Computed values

Compound, Space group, Theory, Result
Zn3CdSSeTe2, Cm, HSE06, computed lowest direct band-gap energy E_dir 1.678 eV
Li2YLuS4 (lithium yttrium lutetium sulfide), I-4m2, SCAN+rVV10, electron band mass 0.37 mₑ